Calculated properties

Compound; System; Functional; Remark; Core-level shift (CLS) of Si 2p from its mean binding energy at interior sites of the silicon layer [eV]; ΔEB(Si 2p, initial state) relative to the Si interior mean [eV]; Final-state part of the Si 2p CLS (vs. Si interior mean) [eV]
SiO2/Si(001) stack compressed biaxially by 1.5%; "Si atom (bonded to 4 O at 1.59 to 1.61 Å; 6.1 Å into the amorphous SiO2 from the interface) in a stack"; PBEsol ΔSCF on HSE06 geometries; "atoms' shifts narrowly missed their lab check; one small model of the interface; the frozen core made Si's shifts 12% too large in test molecules; includes this model's interface dipole"; 3.78; 1.36; 2.42